Calculated properties

crystal; space group; system; method; remark; result
amorphous multicomponent oxide with In, Ga and Zn cations in a mole ratio of 3:2:1; -; In atom (bonded to 6 O at 2.11 to 2.39 Å), defect-free, quenched sample 1; LAK on r²SCAN geometries; "such values missed their lab check, which had only other elements; a learned potential made the glass"; ¹¹⁵In C_Q 165 MHz
5-atom Cu cluster on bare Ti-terminated TiN(111); -; unreacted with the surface; DFT (PBEsol); "the same calculation in r2SCAN+rVV10 missed its lab check; a larger cell may hold a lower, longer shape; the slab's magnetism may be an artefact"; energy of the heaped or upright form less the flat-lying form 1.26 eV
zinc blende BN; -; V_N, charge 0, spin 1/2, about D2d symmetry, nucleus: N with 4 B at 1.56 Å, 2.9 Å from the atom with the most spin, mean of 2 alike; hybrid DFT (HSE06); -; "¹⁴N A-tensor eigenvalue of smallest magnitude 0.19 MHz; ¹⁴N A-tensor eigenvalue of intermediate magnitude 0.24 MHz; ¹⁴N hyperfine A-tensor eigenvalue with the largest absolute value 0.67 MHz; core contribution to A_iso(¹⁴N) 0.01 MHz"
tetragonal Mo2 N1; I41/amd; substrate-free layer, 0.75 nm thick, parallel to the (101) plane, 12 atomic layers, both faces Mo-terminated and cut 0.94 Å above the next Mo/N layer, 300 K, current along [1-1-1]; PBEsol + non-self-consistent spin-orbit coupling on rescaled r²SCAN geometries; not checked against measurements; "ballistic-limit G/W (chemical potential shift Δμ = -0.2 eV) 6.20 G₀/nm; ballistic-limit G/W (chemical potential shift Δμ = -0.1 eV) 5.14 G₀/nm; ballistic-limit G/W (chemical potential shift Δμ = +0.1 eV) 5.26 G₀/nm; ballistic-limit G/W (chemical potential shift Δμ = +0.2 eV) 4.40 G₀/nm"